Computed values

Compound & Symmetry & Functional & Result \\
\hline
La₄Sn₃ & I4̄3d & r2SCAN meta-GGA & elastic stiffness constant C11 98.3 GPa; elastic stiffness constant C12 23.5 GPa; elastic stiffness constant C44 23.7 GPa \\
CaNi₄SbP₂ & P4/mmm & r2SCAN meta-GGA & elastic stiffness constant C11 202 GPa; elastic stiffness constant C12 60.8 GPa; elastic stiffness constant C13 108 GPa; elastic stiffness constant C33 142 GPa; elastic stiffness constant C44 73.8 GPa; elastic stiffness constant C66 27.9 GPa \\
Ag₂AsSe₅ & P1 & r²SCAN+rVV10 & elastic stiffness constant C45 -1.1 GPa; elastic stiffness constant C46 -2.6 GPa; elastic stiffness constant C56 0.6 GPa \\
LaCo₆As₄ & P6̄m2 & r2SCAN meta-GGA & elastic stiffness constant C11 234 GPa; elastic stiffness constant C12 65.3 GPa; elastic stiffness constant C13 46.3 GPa; elastic stiffness constant C33 171 GPa; elastic stiffness constant C44 69.1 GPa \\
Ru₃IrO₈ & Immm & r2SCAN meta-GGA & elastic stiffness constant C44 29.3 GPa; elastic stiffness constant C55 120 GPa; elastic stiffness constant C66 125 GPa \\
EuCuSeF & P4/nmm & r2SCAN meta-GGA & elastic stiffness constant C11 128 GPa; elastic stiffness constant C12 35.8 GPa; elastic stiffness constant C13 51.9 GPa; elastic stiffness constant C33 88.6 GPa; elastic stiffness constant C44 27.6 GPa; elastic stiffness constant C66 24.8 GPa \\
Zn₃InAlO₆ & R3m & r2SCAN meta-GGA & elastic stiffness constant C11 248 GPa; elastic stiffness constant C12 136 GPa; elastic stiffness constant C13 121 GPa; elastic stiffness constant C33 287 GPa; elastic stiffness constant C44 49.2 GPa; elastic stiffness constant C14 -4.4 GPa \\
YMgZn & P6̄2m & r2SCAN meta-GGA & elastic stiffness constant C11 90.2 GPa; elastic stiffness constant C12 31.3 GPa; elastic stiffness constant C13 54.5 GPa; elastic stiffness constant C33 67.1 GPa; elastic stiffness constant C44 58.7 GPa \\